First-principles data

compound	symmetry	system	method	remark	result
(100)-oriented SSe5Sn5 surface	C2/m, no. 12	18.3 Å thick layer	HSE	-	vacuum work function 5.2 eV
CoIn8Y2	Cmmm, no. 65	point defect Lu(Y), on 1 of 6 sublattice sites	r²SCAN	-	lattice parameter a 6.436 Å; unit-cell parameter b 6.468 Å; c lattice constant 12.06 Å; ⟨d⟩ from the doped site to its 12 NNs 3.216 Å; volume change per atom -0.429 %
ordered In0.2Al0.8P0.4As0.6	Cm, no. 8	point defect V(As)[0] (site 3 of 3), calculated in a cell of 30 atoms	HSE	doubtful: a missing or small moment may come from starting with too little spin, or none	calculated largest gap near EF 1.425 eV; calculated electronic gap between occupied and empty levels 0.000 eV; M_tot per cell 0.000 μ_B; maximum local spin moment 0.000 μ_B
AgRa2ReO6	Fm-3m	-	HSEsol	-	calculated band gap 2.1 eV
Al3Fe8Nb	P3m1, no. 156	point defect Pb(Al) (next to 3 Al, 12 Fe and 1 Nb), on 1 of 9 sublattice sites	r²SCAN+rVV10	-	N(E) within ~0.4 eV of EF 0.624 states/eV per atom; spin polarization near the Fermi level -14.69 %; M_tot per cell 52.05 μ_B; maximum local spin moment 2.566 μ_B
(110)-oriented inverse Heusler CoGeMn2 surface	-	8.0 Å thick layer	r²SCAN	-	N(E) within ~0.2 eV of EF 0.520 states/eV per atom; maximum local spin moment 3.729 μ_B
Ir8Te5S7	P1	-	GGA-PBEsol	-	mean Te–neighbor distance (4 nearest neighbors) 2.575 Å
(010)-oriented Co6FeGa3 surface	P2_1/m, no. 11	6.0 Å thick layer	vdW-DF-cx	-	vacuum work function 4.8 eV
Ag3BaIn4	P4/mmm, no. 123	point defect Cs(Ba), on 1 of 4 sublattice sites	WC	doubtful: it includes the strain energy of another functional's geometry	substitution energy E_sub 1.6 eV
Hg6SSe5	Cm, no. 8	-	r²SCAN	-	calculated electronic gap between occupied and empty levels 0.000 eV
Y2ScAlO6	P21/c	-	GGA-PBEsol	-	calculated smallest direct gap 4.687 eV
ordered Hf0.5Ti0.5Te1.5Se0.5	P1, no. 1	-	r²SCAN+D3(BJ)	-	volume 28 Å³/atom